Formula	Space group	System	Method	Remark	Ionisation energy [eV]	experiment
(11-20)-oriented rhombohedral Al5PAs4 surface	R3m, #160	slab thickness = 4.0 Å	PBE	-	5.7	-
tetragonal SiO2 (silicon dioxide)	I-4, #82	(110) surface plane, slab thickness = 18.8 Å	PBE+D3	-	8.1	SiO2 (amorphous): ionisation energy = 9.4 eV
LiI	Fm-3m	(001) surface, 8.9 Å film	LDA	-	6.2	LiI (Fm-3m): ionisation energy = 7.3 eV (photoemission threshold)
(11-20)-oriented trigonal Al3As2Sb surface	P3m1, #156	slab thickness = 4.1 Å	r2SCAN+rVV10	-	5.8	-
(010)-oriented monoclinic hafnium dioxide surface	-	slab thickness = 5.2 Å	r2SCAN	-	4.0	-
Pt3SSe5	P31m	sheet, 1 layer	PBE	doubtful	5.9	-
TlGaS2	P3m1	sheet, 2 layers	LDA	doubtful	6.7	-
ZrTiO4	Pmn21	(100) surface, 7.8 Å film	vdW-DF-C09	-	7.2	-